Computed values

r2SCAN+rVV10 gives SnPtO$_4$ [Pmma] (non-spin-polarized) a V/N of 11.4 Å³/atom.

r²SCAN gives Cu$_5$TeS$_4$ [Pm] a ρ$_{calc}$ of 5.19 g/cm^3, a signed distance to the hull of all other phases (positive above) of 12 meV atom⁻¹, a cohesive energy of 3.60 eV per atom and a DOS at E$_F$ of 0.66 per eV per atom.

PBEsol+DMFT at 600 K with a fixed double counting predicts that NbFe12Co3Be32 [I-4m2] (double counting: fixed, bands: pbesol, kelvin: 600) has a magnetic-ion character at the poorer band edge in DMFT, set to 0 if gapless or if a wide band determines the gap of 0.00 %.

r2SCAN+rVV10 predicts that Ir$_3$Ni$_4$Ta$_2$Se [I4/mmm] has a ρ$_{calc}$ of 14.41 g/cm^3, a signed distance to the hull of all other phases (positive above) of 39 meV atom⁻¹, a cohesive energy of 6.67 eV per atom and a DOS at E$_F$ of 0.48 per eV per atom.